Na5Sn2Bi (P4/mmm) by r²SCAN+rVV10 → ρ 4.43 g/cm³, formation energy with respect to competing phases 102 meV/atom, E_coh per atom 2.18 eV per atom, density of states at the Fermi level 0.32 per eV per atom
CdGe7Te8 (R3m), temperature: 300 by Boltzmann equation in r²SCAN+rVV10 → κl,avg (300 K, phonon BTE, r2SCAN) 1.20 W/(m K), κ_lat along the lowest-conductivity axis (T = 300 K, BTE, r²SCAN) 0.94 W/(m K), κL anisotropy (max/min) at room temperature from the r²SCAN phonon BTE 1.42, average relative linewidth ⟨Γ/ω⟩ at room temperature from the r2SCAN phonon Boltzmann equation 2.70 %
Li2PdC6 (R-3m) by HSE06 → net magnetic moment μ 0.00 Bohr magnetons per atom
Y3C12Sb2 (P-3m1) by rev-vdW-DF2 → heat of formation -0.33 eV per atom
O3-nickel dioxide by Meep, on r²SCAN with the gap of HSE06 → wire-grid polarisation extinction ratio for 365 nm light 18.1 dB, wire-grid polarizer transmittance at 365 nm 65 %
ZrSnO4 (Cmmm) by r2SCAN → ρ 6.06 g/cm³, formation energy with respect to competing phases 41 meV/atom, E_coh per atom 6.15 eV per atom
LuHfZnGa3Al10 (P4mm) by PBEsol → ρ 5.61 g/cm³, density of states at the Fermi level 0.37 per eV per atom
NaB5C10N5 (Cm) by r2SCAN → net magnetic moment μ 0.00 Bohr magnetons per atom